DFT results

I4/mmm SrO2(001) on I-4 ZnGa2S4(100) by r2SCAN+rVV10 with HSE06 band edges → valence band offset E_v(SrO₂) − E_v(ZnGa₂S₄) 1.65 eV, conduction band offset E_c(SrO₂) − E_c(ZnGa₂S₄) 2.78 eV
film of Se(101̄0) [P3₁21] on FeAs₂(010) [Pnnm] by r2SCAN+rVV10 with HSE06 band edges → valence band offset E_v(Se) − E_v(FeAs₂) 0.150 eV, conduction band offset E_c(Se) − E_c(FeAs₂) 0.401 eV
film of Na₄OI₂(001) [I4/mmm] on BaSnO₃(100) [Pm3̄m] by r2SCAN+rVV10 with HSE06 band edges → valence band offset E_v(Na₄OI₂) − E_v(BaSnO₃) 1.69 eV, conduction band offset E_c(Na₄OI₂) − E_c(BaSnO₃) 2.83 eV
film of ZnSe₂(100) [Pa3̄] on CdSe(100) [F4̄3m] by r2SCAN+rVV10 with HSE06 band edges → valence band offset E_v(ZnSe₂) − E_v(CdSe) 0.350 eV, conduction band offset E_c(ZnSe₂) − E_c(CdSe) 0.613 eV
film of Ta₂O₅(111) [C2/c] on MgTe(101̄0) [P6₃mc] by r2SCAN+rVV10 with HSE06 band edges → valence band offset E_v(Ta₂O₅) − E_v(MgTe) -2.77 eV, conduction band offset E_c(Ta₂O₅) − E_c(MgTe) -1.19 eV
F-43m TmNiSb(110) on C2/m CuNbO3(110) by r2SCAN+rVV10 with HSE06 band edges (remark: 4f levels left out) → valence band offset E_v(TmNiSb) − E_v(CuNbO₃) 1.67 eV, conduction band offset E_c(TmNiSb) − E_c(CuNbO₃) -0.193 eV
film of RbAlF₄(100) [P4/mbm] on HfS₃(001) [P2₁/m] by r2SCAN+rVV10 with HSE06 band edges → valence band offset E_v(RbAlF₄) − E_v(HfS₃) -3.16 eV, conduction band offset E_c(RbAlF₄) − E_c(HfS₃) 4.56 eV
film of Ta₂O₅(110) [C2/c] on PtO₂(100) [Pnnm] by r2SCAN+rVV10 with HSE06 band edges → valence band offset E_v(Ta₂O₅) − E_v(PtO₂) -0.272 eV, conduction band offset E_c(Ta₂O₅) − E_c(PtO₂) 2.30 eV
film of LaAlO₃(101̄4) [R3̄c] on SiGe(110) [F4̄3m] by r2SCAN+rVV10 with HSE06 band edges → valence band offset E_v(LaAlO₃) − E_v(SiGe) -4.79 eV, conduction band offset E_c(LaAlO₃) − E_c(SiGe) -0.552 eV
film of GeO₂(101̄0) [P3₁21] on WSe₂(0001) [P6₃/mmc] by r2SCAN+rVV10 with HSE06 band edges → valence band offset E_v(GeO₂) − E_v(WSe₂) -4.09 eV, conduction band offset E_c(GeO₂) − E_c(WSe₂) -0.0770 eV
film of OsP₂(101) [Pnnm] on PrSF(001) [P4/nmm] by r2SCAN+rVV10 with HSE06 band edges (remark: 4f levels left out) → valence band offset E_v(OsP₂) − E_v(PrSF) 1.86 eV, conduction band offset E_c(OsP₂) − E_c(PrSF) 1.16 eV
P2/c ZnWO4(111) on P2/c GdTaO4(11-1) by r2SCAN+rVV10 with HSE06 band edges (remark: 4f levels left out) → valence band offset E_v(ZnWO₄) − E_v(GdTaO₄) -0.292 eV, conduction band offset E_c(ZnWO₄) − E_c(GdTaO₄) -1.55 eV